formula, space group, case, theory, remark, result
Fr3As(0001) surface, P63/mmc, slab thickness = 22.7 Å, r²SCAN, doubtful, workfunction 1.60 eV
Li5CrCl8, Cmmm, -, r²SCAN, -, a-axis lattice constant 7.209 Å; lattice parameter b 10.11 Å; c-axis lattice parameter 7.190 Å
4Ha-TaSe2, -, -, SCAN+rVV10, -, density of states within about 0.4 eV of the Fermi energy 0.630 states/eV per atom
Ti2Mo5, R-3m, "Pb atom occupying a Mo lattice site (site 2 of 3), 1 out of 20", r²SCAN+rVV10+SOC, -, density of states within about 0.4 eV of the Fermi energy 0.772 states/eV per atom
MgZn2S3(100) surface, Cmc21, slab thickness = 11.6 Å, GGA-PBEsol, -, surface energy 0.47 J/m²
NiTl6, P4/mmm, -, vdW-DF3-opt2, -, V/N 26.5 A^3/atom
rhombohedral ErOF, -, -, GGA-PBEsol, -, V/N 12.8 A^3/atom
2H-WSe2, P63/mmc, "Ir substituting for W, 1 in 8", r²SCAN+D3(BJ), -, ΔE_sub 3.04 eV
Ca6PdAu5(010) surface, Cmmm, slab thickness = 7.5 Å, r²SCAN, -, workfunction 2.89 eV
Hf6ZrTi2, P6/mmm, -, MACE-MPA-0 (machine-learned potential), -, V/N 21.3 A^3/atom
MnSbS2Cl, Pnma, "Se substituting for S (5-fold site), 1 in 16", LDA, not the ground state, cell spin magnetic moment 40 μB; highest spin magnetic moment among all atomic sites 4.712 μB
SiBiTe3, -, "neutral Si-on-Bi antisite defect in a sheet, supercell of 30 atoms", r²SCAN+D4, doubtful, cell spin magnetic moment 0.500 μB; highest spin magnetic moment among all atomic sites 0.100 μB
RbLiSnCl6(11-20) surface, P312, slab thickness = 13.0 Å, HSE12, -, calculated band-gap energy 3.34 eV
NbNi2, -, "(001) slab, film thickness ~11 Å, plane indexed on the ordered lattice", GGA-PBEsol, -, a-axis lattice constant 4.466 Å; lattice parameter b 7.778 Å; mean distance to the closest neighbouring atom 2.489 Å; vertical distance between the top and bottom atoms 8.851 Å
Fe2Ir5Ni2, -, "(001) film, about 11 Å thick (on the ordered crystal's own axes), with Cu for the outermost Fe", HSE, -, calculated band-gap energy 0.00 eV
Au6In2BiSb3, Pm, -, r²SCAN, -, V/N 23.6 A^3/atom